Simulation summary

When Sn<sub>3</sub>SSe<sub>2</sub>Te<sub>3</sub> (P3m1) is calculated with mBEEF (remark: doubtful: it includes the strain energy of another functional's geometry), the formation energy per atom is -0.1 eV atom⁻¹. When CoPtGeSi (Pmc21) is calculated with DFT (PBEsol), the lowest zone-centre optic mode frequency (negative when imaginary) is 92.57 cm⁻¹, the dimensionless electron–phonon coupling λ<sub>el</sub>-ph is 0.262 and the electron mean free path λ (300 K) is 8.394 nm. When LuGaAl2O6 (R3m) is calculated with N12, the m<sub>e</sub>* is 0.41 m0. When SrLaCo (Cmcm) is calculated with HSE06 hybrid DFT, the formation energy per atom is 0.3 eV atom⁻¹.